Computed values

compound & system & method & remark & log10[k(100 °C)/s⁻¹] & log10[k(200 °C)/s⁻¹] & log10[k(300 °C)/s⁻¹] & log10[k(400 °C)/s⁻¹] \\
\hline
α-cristobalite SiO$_{2}$(101) surface with a single-silanol density of 4.9 nm⁻² & reaction O-H* + O-WF5* → (O)2WF4* + HF (later ligand exchange; following O-H* + WF6 → O-WF5* + HF; the grafted W is bonded to one O of the surface), 1.63 nm² cell & transition-state theory on rev-vdW-DF2//r2SCAN+rVV10 & r2SCAN+rVV10 missed its lab check on barriers & -6.1 & -2.4 & 0.0 & 1.7 \\